First-principles data

Li₂YNpTe₄ (P2/m, monoclinic) / r2SCAN+rVV10 / electron effective mass along the b axis 0.31 m₀ / effective electron mass at 10° to the ab-plane normal 0.46 m₀ / me* (10° from [100]) 0.59 m₀
ZnIn₄Ga₃ (C2/m, monoclinic) / r²SCAN / imaginary part of the interband dielectric function at 3 eV 6.1 / imaginary part of the interband dielectric function at 5 eV 1.3